r2SCAN-D4//ωB97X-D3(BJ) gives the gas-phase protolysis WF6 + CH3C(O)OH → W(CH3C(O)O)F5 + HF (remark: the same calculation in ωB97M-V missed its lab check on transition metals' reaction enthalpies) a H(products) − H(reactants) at 298 K of 43.3 kJ mol⁻¹.

ωB97M-V//ωB97X-D3(BJ) predicts that the gas-phase abstraction Pt(CH3)3Cp + CH3 → Pt(CH2)(CH3)2Cp + CH4 (remark: this method missed its lab check on transition metals' reaction enthalpies) has a H(products) − H(reactants) at 298 K of -21.0 kJ mol⁻¹, a Gibbs free energy of reaction at 100 °C and 1 bar of -20.4 kJ mol⁻¹, a Gibbs free energy of reaction at 200 °C and 1 bar of -20.5 kJ mol⁻¹, a Gibbs free energy of reaction at 300 °C and 1 bar of -20.6 kJ mol⁻¹ and a Gibbs free energy of reaction at 400 °C and 1 bar of -20.6 kJ mol⁻¹.

ωB97M-V//ωB97X-D3(BJ) gives the gas-phase protolysis Sc(Me-amd)3 + HI → Sc(Me-amd)2I + HMe-amd (HMe-amd: N,N'-dimethylacetamidine, Me-amd: N,N'-dimethylacetamidinate) (remark: this method missed its lab check on transition metals' reaction enthalpies) a H(products) − H(reactants) at 298 K of -40.4 kJ mol⁻¹, a Gibbs free energy of reaction at 100 °C and 1 bar of -60.7 kJ mol⁻¹, a Gibbs free energy of reaction at 200 °C and 1 bar of -66.6 kJ mol⁻¹, a Gibbs free energy of reaction at 300 °C and 1 bar of -72.5 kJ mol⁻¹ and a Gibbs free energy of reaction at 400 °C and 1 bar of -78.4 kJ mol⁻¹.

r2SCAN-D4//ωB97X-D3(BJ) gives the gas-phase ligand exchange TaCp(CO)4 + Al(CH3)3 → Ta(CH3)(CO)4 + Al(CH3)2Cp (remark: not checked against measurements) a H(products) − H(reactants) at 298 K of 212.6 kJ mol⁻¹.